HfNi2Si2 [I4/mmm, No. 139], Cu substitutional on Ni (CuNi), 10% Cu-doped by DFT (r2SCAN) -> lattice constant a 3.722 Å, lattice constant c 9.677 Å, mean distance from the doped site to its 4 nearest neighbours 2.296 Å, change in volume per atom 0.450 %